Computed values

HSE06 gives erbium on the silicon site in silicon carbodiimide nitride (Si₂CN₄) [Aea2] (remark: a further charge may be stable; not checked against measurements) a highest stable charge of 3 e and a lowest stable charge of -1 e.
LDA gives Y/V co-doped orthorhombic Pbcn HfO₂ with 6.25% Y and 6.25% V on the cation sites (unstressed, disorder represented by a single Hf₂₈Y₂V₂O₆₄ quasirandom cell) (remark: not checked against measurements) an energy relative to the polar Pca21 phase of 87.0 meV per formula unit.